Computed values

At the r2SCAN-L level, Sr substituting for Ag in alpha′-Ag3In (Pm-3m) (1 in 24) (remark: doubtful: it includes the strain energy of another functional's geometry) shows a substitution energy of 0.01 eV.
According to BLYP, a substitutional Bi impurity at the Ge site in YAlGeO$_{5}$ (Pbam) (1 in 4) (remark: doubtful: it includes the strain energy of another functional's geometry) has a substitution energy of 3.73 eV.
According to r2SCAN+rVV10, Pb substituting for In (site 2 of 3) in MgZr2In5 (Pbam) (1 in 20) has a substitution energy of 0.85 eV.
At the LDA level, N substituting for P in IrPTe (Pbca) (1 in 8) (remark: doubtful: it includes the strain energy of another functional's geometry) shows a substitution energy of 2.99 eV.
According to r2SCAN+rVV10, a substitutional Mn impurity at the Ag site in Ag$_{2}$HgSnSe$_{2}$Te$_{2}$ (C2) (1 in 8) (remark: doubtful: it includes the strain energy of another functional's geometry) has a substitution energy of -0.73 eV.
According to rev-vdW-DF2, V substituting for Ta (site 1 of 4) in Ta15W (Pm-3m) (1 in 30) (remark: doubtful: it includes the strain energy of another functional's geometry) has a substitution energy of 0.30 eV.
According to r2SCAN+SOC, Ta substituting for Zr (14-fold site) in Zr3Pt5 (P4/mmm) (1 in 12) (remark: doubtful: it includes the strain energy of another functional's geometry) has a substitution energy of 1.00 eV.
At the BEEF-vdW level, a substitutional Na impurity at the Sr site in Sr-La-Ag compound SrLa$_{2}$Ag (P4mm) (1 in 8) (remark: doubtful: it includes the strain energy of another functional's geometry) shows a substitution energy of 0.44 eV.
At the r2SCAN level, a substitutional S impurity at the P site (site 4 of 6) in GaAl$_{2}$P$_{3}$ (gallium aluminum phosphide) (Pm) (1 in 12) shows a substitution energy of 0.55 eV.
At the LDA level, a substitutional Bi impurity at the Te site in Ag$_{2}$HgGeS$_{3}$Te (Cm) (1 in 4) (remark: doubtful: it includes the strain energy of another functional's geometry) shows a substitution energy of 0.80 eV.
According to r2SCAN, a substitutional Au impurity at the Pt site (next to 12 Pt) in Pt-Pd compound Pt$_{7}$Pd (Fm$\bar{3}$m) (1 in 28) has a substitution energy of 0.40 eV.
At the PBEsol level, a substitutional Se impurity at the P site (next to 6 Hf and 3 Os) in HfOsP (hafnium osmium phosphide) (P31m) (1 in 9) shows a substitution energy of 1.88 eV.
According to HSE06, a substitutional Ru impurity at the Ir site in CaIrPtSi$_{2}$ (calcium iridium platinum silicide) (Cmme) (1 in 6) has a substitution energy of 0.47 eV.
At the r2SCAN level, a substitutional Au impurity at the Sb site in Sb$_{2}$Se$_{2}$Te (R$\bar{3}$m) (1 in 26) (remark: doubtful: it includes the strain energy of another functional's geometry) shows a substitution energy of 1.29 eV.
According to PET-OMAD-S (machine-learned potential), a substitutional B impurity at the N site (site 4 of 4) in Nb$_{5}$WC$_{2}$N$_{4}$ (P3m1) (1 in 16) has a substitution energy of 3.24 eV.
According to PBEsol, a substitutional Ga impurity at the Cu site in NiAs-type SnCu (1 in 16) has a substitution energy of 0.25 eV.
At the SevenNet-0 (machine-learned potential) level, a substitutional Re impurity at the W site (next to 8 W) in W-Mo compound W$_{3}$Mo (Fm$\bar{3}$m) (1 in 24) shows a substitution energy of -0.34 eV.
According to rMS-RPBEl, a substitutional Na impurity at the Ca site in Ca$_{2}$TeF$_{2}$ (I4/mmm) (1 in 10) (remark: doubtful: it includes the strain energy of another functional's geometry) has a substitution energy of 2.05 eV.
At the SevenNet-0 (machine-learned potential) level, a substitutional Mg impurity at the In site in InGaSe$_{3}$ (indium gallium selenide) (P2$_{1}$/m) (1 in 8) (remark: doubtful: it includes the strain energy of another functional's geometry) shows a substitution energy of -0.92 eV.
At the PBEsol level, a substitutional Si impurity at the In site in D019 Ti$_{3}$In (1 in 6) shows a substitution energy of -1.27 eV.
At the r2SCAN level, a substitutional Ge impurity at the C site (next to 3 Mo and 1 Ta) in TaMoSiC$_{3}$ (P3m1) (1 in 12) shows a substitution energy of 0.82 eV.
According to MACE-MPA-0 (machine-learned potential), Pd substituting for Ir in YIrZn (Cmcm) (1 in 12) has a substitution energy of -0.43 eV.
At the BEEF-vdW level, a substitutional Bi impurity at the Sb site (site 4 of 4) in Ga$_{5}$AlAs$_{2}$Sb$_{4}$ (Pmm2) (1 in 8) shows a substitution energy of 0.52 eV.
According to PBEsol, Ag substituting for Rh (site 2 of 3) in Sr2Rh4NiSb3 (C222) (1 in 12) has a substitution energy of 1.11 eV.
At the BEEF-vdW level, a substitutional Ga impurity at the Al site (site 1 of 3) in Y-Ir-Pt-Al compound Y$_{2}$IrPt$_{3}$Al$_{4}$ (P$\bar{4}$m2) (1 in 16) (remark: doubtful: it includes the strain energy of another functional's geometry) shows a substitution energy of 0.46 eV.
According to PBEsol, Ga substituting for Al (5-fold site) in LaAl3Si (I4mm) (1 in 15) has a substitution energy of -0.44 eV.
At the HSE06 level, a substitutional vanadium impurity at the Nb site in Hf-Nb-Mo compound HfNb$_{2}$Mo (P4/mmm) (1 in 16) shows a substitution energy of 0.32 eV.
At the PBEsol level, substitutional Ru in hcp iron (P6$_{3}$/mmc) (1 in 36) (remark: doubtful: the cells may be in different spin or electronic states, so their differences needn't come from the stated change) shows a substitution energy of 0.27 eV.
At the AM05 level, a substitutional Pd impurity at the Rh site in Li-Zr-Rh-Sn compound LiZrRhSn (F$\bar{4}$3m) (1 in 8) (remark: doubtful: it includes the strain energy of another functional's geometry) shows a substitution energy of 1.10 eV.
At the PBEsol level, Li substituting for Al (site 2 of 2) in rhombohedral Al4C3 (R-3m) (1 in 16) shows a substitution energy of 2.06 eV.
At the r2SCAN-L level, a substitutional W impurity at the Zr site in Zr-Al compound Zr$_{2}$Al$_{3}$ (Fdd2) (1 in 12) (remark: doubtful: it includes the strain energy of another functional's geometry) shows a substitution energy of 1.41 eV.
According to r2SCAN+rVV10, a substitutional N impurity at the C site in Ti$_{3}$TaC (titanium tantalum carbide) (C2/m) (1 in 6) has a substitution energy of -2.26 eV.